DFT results

Au on Pd's site in amorphous Pd80Si20, mean over sites; RPBE on r²SCAN geometries (remark: the same calculation in r2SCAN missed its lab check; a learned potential made the glass; sites were chosen for an easy hop of the host's atom); difference in vacancy-mediated diffusion activation energy from Pd self-diffusion, taken as barrier difference less vacancy binding energy -0.22 eV